Simulation summary

crystal; case; theory; remark; Ga 2p BE shift vs. mean Ga BE of the defect-free film [eV]
amorphous In-Ga-O with In:Ga = 1:2; "Ga atom (neighbours O at 1.87, 1.88, 1.92, 1.97 and 2.06 Å; nearest metal Ga at 2.87 Å; 2.35 Å from the defect) at interstitial H (charge +1; as a hydroxyl; nearest metals Ga at 2.3 Å, Ga at 2.4 Å, In at 2.8 Å, Ga at 3.0 Å and Ga at 3.0 Å)"; LAK ΔSCF on r2SCAN geometries; "not checked against measurements; a learned potential made the glass; without the cell's charged background, about 0.2 eV higher per unit of positive charge"; 0.34
amorphous Ga-Zn-O with Ga:Zn = 2:1; "Ga atom (with a share of the trapped electrons; neighbours O at 1.85, 1.89 and 1.91 Å; nearest metal Ga at 2.44 Å; 1.5 Å from the defect) at an O vacancy (charge 0; the missing O was bonded to 2 Ga and 1 Zn; nearest metals Ga at 1.2 Å, Ga at 1.5 Å, Zn at 2.7 Å, Ga at 3.5 Å and Zn at 3.6 Å)"; r2SCAN ΔSCF; "not checked against measurements; a learned potential made the glass; includes a lasting rearrangement of the glass"; -0.27